Computed values

We ran DFT (PBEsol) on HfMoCN (P3m1) and found that its DOS near E_F (about ±0.2 eV) is 0.355 states/eV per atom and its mean Fermi velocity ⟨v_F⟩ is 3.973 10⁵ m/s.